Computed values

formula & space group & theory & remark & result \\
\hline
BaPt$_{2}$Cu$_{4}$ & I4/mmm & HSE03 & - & density of states N(E) averaged over approximately E$_{F}$ ± 0.2 eV 0.319 states/eV per atom \\
CuRh$_{2}$Pt & I4/mmm & DFT-PBEsol & doubtful: the average over energy may be far from the value at the Fermi level itself, and can even change the other way & density of states N(E) averaged over approximately E$_{F}$ ± 0.2 eV 1.018 states/eV per atom \\
CrIr5 & Cmmm & DFT-HSE06 & - & density of states N(E) averaged over approximately E$_{F}$ ± 0.2 eV 0.575 states/eV per atom; spin polarization near E$_{F}$ 25.61 %; maximum atom-resolved spin moment 2.964 μB \\
IrPt$_{3}$ & I4/mmm & DFT (LDA) & - & density of states N(E) averaged over approximately E$_{F}$ ± 0.2 eV 1.603 states/eV per atom; average Fermi velocity 3.471 10⁵ m/s \\